Computed values

r2SCAN with semicore states gives a Ga atom (bonded to 4 O at 1.85 to 1.95 Å) in InGaZnO4 quenched into the amorphous state at 3 K ps⁻¹ (defect-free quenched configuration #7) (remark: such values missed their lab check; a learned potential made the glass) a ⁷¹Ga C_Q of -14.4 MHz.